Simulation summary

Task: estimate the LAK on r2SCAN geometries result for an In atom (bonded to 6 O at 2.16 to 2.32 Å) in a-InGaZnO4 at a low density of 5.53 g/cm³ (defect-free, melt-quenched sample 2) (remark: such values missed their lab check, which had only other elements; a learned potential made the glass).
Answer: ¹¹⁵In NMR quadrupolar coupling parameter C_Q 118 MHz